Within r2SCAN + SOC, Rb2TeS2 (Cmc21, orthorhombic) is found to have an Eg (r2SCAN+SOC) of 1.36 eV.

Na5Ti2Si2O13P (P-1, triclinic) was studied in r2SCAN + SOC, where its Eg (r2SCAN+SOC) equals 3.06 eV.

Within r2SCAN + SOC, Al2BeSe4 (I-4, tetragonal) is found to have an Eg (r2SCAN+SOC) of 2.82 eV.

Within r2SCAN + SOC, ScPbNaF6 (P-31c, trigonal) is found to have an Eg (r2SCAN+SOC) of 5.14 eV.

Within r2SCAN + SOC, SnPdS (Pca21, orthorhombic) is found to have an Eg (r2SCAN+SOC) of 0.16 eV.

CuBaSbSe3 (Pbam, orthorhombic) was studied in r2SCAN + SOC, where its Eg (r2SCAN+SOC) equals 0.93 eV.

Ca10P6O24Te (P-3, trigonal) was studied in r2SCAN + SOC, where its Eg (r2SCAN+SOC) equals 3.75 eV.

Within r2SCAN + SOC, C12H15Cl2CoN4O (P-1) is found to have an Eg (r2SCAN+SOC) of 2.75 eV.

Within r2SCAN + SOC, In2BiTe4 (P4/nnc, tetragonal) is found to have an Eg (r2SCAN+SOC) of 0.96 eV.

Within r2SCAN + SOC, NbSb3(PO4)6 (R3) is found to have an Eg (r2SCAN+SOC) of 1.80 eV.

ZrIn2HgBr6 (R3, rhombohedral) was studied in r2SCAN + SOC, where its Eg (r2SCAN+SOC) equals 1.96 eV.

Within r2SCAN + SOC, Ag3ClF2 (Pmmn, orthorhombic) is found to have an Eg (r2SCAN+SOC) of 0.47 eV.